DFT results

Al6Pt2TaTi3 in Imm2, neutral Ti-on-Al antisite (Ti_{Al}) (site 4 of 6), pure-element reservoirs, 24-atom supercell by PBEsol -> formation energy E_f 0.82 eV
Au5Y4La in P4/mmm by PBEsol (remark: without LO-TO splitting) -> maximum zone-center phonon frequency (no LO-TO splitting) 176 cm^-1
GaB4P5 in R3m, neutral B-site vacancy (V_{B}) (site 3 of 4), 40-atom supercell by PBEsol -> density of states within about 0.4 eV of the Fermi energy 0.150 states/eV per atom
HgTi in P4/mmm by PBEsol -> density of states within about 0.2 eV of the Fermi energy 1.102 states/eV per atom, average v_F 3.432 10⁵ m/s, DOS spin polarization near E_F -19.35 %, maximum local spin moment 0.573 μB
Ru2LaGe2 in I4/mmm, (100) surface plane, 8.5 Å slab by HSE06 -> density of states within about 0.2 eV of the Fermi energy 0.654 states/eV per atom
ordered Ge0.8125Si0.1875 in R3m, substitutional Al impurity at the Ge site (Al_{Ge}) (site 9 of 13), 1 out of 39 by HSE06 (remark: doubtful) -> substitutional energy 0.49 eV
Co4FeCuSe8 in I-4m2, neutral Se-site vacancy (V_{Se}) (next to 3 Co and 1 Fe), 28-atom supercell by r²SCAN (remark: not the ground state) -> density of states within about 0.4 eV of the Fermi energy 0.370 states/eV per atom, DOS spin polarization near E_F -10.32 %, M_tot per cell 9.935 μB, maximum local spin moment 3.423 μB
InZn7Ca2 in C222, substitutional Cd impurity at the Zn site (Cd_{Zn}) (site 3 of 5), 1 out of 21 by r²SCAN+D3(BJ) -> density of states within about 0.4 eV of the Fermi energy 0.395 states/eV per atom
CePd2In in P63/mmc by r²SCAN -> net magnetic moment μ 0.23 μ_B/atom
Pt8La2P in Cm, neutral Pt-on-La antisite (Pt_{La}), 33-atom supercell by HISS -> density of states within about 0.4 eV of the Fermi energy 0.347 states/eV per atom
delafossite silver gallate in R-3m, substitutional Cr impurity at the Ga site (Cr_{Ga}), 14.3% Cr doping by mBJ -> M_tot per cell 3 μB, maximum local spin moment 2.764 μB
CaCsSbCl6 in P312, substitutional Pb impurity at the Sb site (Pb_{Sb}), 25% Pb doping by r²SCAN -> cell parameter a 7.084 Å, lattice constant c 7.672 Å, average of the 6 shortest interatomic distances from the doping site 2.722 Å, relative change in volume per atom 0.327 %
WTiN in I41md by rev-vdW-DF2 -> theoretical VBM–CBM gap 0.00 eV
Zn2Cd4S5Se in P3m1, neutral Cd-site vacancy (V_{Cd}) (site 4 of 4), pure-element reservoirs, 36-atom supercell by HSE06 (remark: doubtful: it includes the strain energy of another functional's geometry) -> formation energy E_f 4.86 eV
ZnMnIn2F6 in Fm-3m, substitutional Fe impurity at the Mn site (Fe_{Mn}), 1 out of 4 by r²SCAN -> cell parameter a 8.330 Å, average of the 6 shortest interatomic distances from the doping site 2.089 Å, relative change in volume per atom -0.575 %
Zn3Cd2S2Se3 in Imm2, (100) surface plane, 6.0 Å slab by r²SCAN -> specific surface energy 0.45 J/m²
GaCd2AgO4 in I-42m by LDA (remark: doubtful: the average over energy may be far from the value at the Fermi level itself, and can even change the other way) -> density of states within about 0.4 eV of the Fermi energy 0.260 states/eV per atom
GaZnScCa in F-43m by r²SCAN -> cell parameter a 6.957 Å, theoretical density 4.343 g cm⁻³, average nearest-neighbour interatomic distance 3.012 Å, minimum atomic pair distance r_min 3.012 Å
L12 SnPd3 in Pm-3m, substitutional Zn impurity at the Sn site (Zn_{Sn}), 1 out of 8 by optB86b-vdW (remark: doubtful: it includes the strain energy of another functional's geometry) -> substitutional energy 0.93 eV
CoFe5 in P4/mmm by r²SCAN -> density of states within about 0.4 eV of the Fermi energy 0.500 states/eV per atom, DOS spin polarization near E_F -30.64 %, maximum local spin moment 2.836 μB
In2GaP2As in Cm, neutral P-on-As antisite, 36-atom cell, from the pure elements by SOGGA (remark: doubtful: it includes the strain energy of another functional's geometry) -> formation energy E_f -0.03 eV
Sn4GeSi9 in Cm by r²SCAN -> cell parameter a 7.039 Å, lattice parameter b 4.064 Å, lattice constant c 23.70 Å
Fe4CoGe2 in R-3m, neutral Ge vacancy, 28-atom cell by r²SCAN (remark: doubtful) -> M_tot per cell 45.82 μB
Ga8N7P in Cm, neutral N vacancy (site 2 of 5), 32-atom cell, from the pure elements by r²SCAN -> formation energy E_f 3.02 eV